Formula  Method  Electron injection barrier [eV]
Pd(111) on Bi2O3(−101) (bismite structure)  r2SCAN+rVV10 with HSE06 band edges  1.88